CuBi in P6_3/mmc, No. 194, neutral missing Bi atom (VBi), 32-atom cell
functional: DFT (PBEsol)
remark: doubtful
density of states within about 0.4 eV of the Fermi level: 0.397 states/eV per atom

PbSiGe2 in P3m1, No. 156
functional: DFT-LDA
density of states within about 0.4 eV of the Fermi level: 0.167 states/eV per atom

TiBe3 in C2/m, No. 12, neutral missing Ti atom (VTi) (16-fold site), 36-atom cell
functional: DFT (PBEsol)
density of states within about 0.4 eV of the Fermi level: 0.541 states/eV per atom
spin polarisation near the Fermi level: -4.87 %
net spin moment of the cell: 3.413 μB
largest spin moment on one atom: 0.425 μB

NiRhAs in P4/nmm, No. 129
functional: r2SCAN meta-GGA
density of states within about 0.4 eV of the Fermi level: 0.234 states/eV per atom

Si2CGe in R3m, No. 160, neutral missing Ge atom (VGe), 28-atom cell
functional: AM05
density of states within about 0.4 eV of the Fermi level: 0.161 states/eV per atom

TaZrTe4 in P-3m1, No. 164
functional: rev-vdW-DF2
density of states within about 0.4 eV of the Fermi level: 0.499 states/eV per atom

Zn2Th3La in Fmm2, No. 42
functional: AM05
density of states within about 0.4 eV of the Fermi level: 1.222 states/eV per atom

AlB2-type TaB2 in P6/mmm, No. 191, Nb-on-Ta substitution (NbTa), 12.5% Nb
functional: DFT (PBE)
density of states within about 0.4 eV of the Fermi level: 0.320 states/eV per atom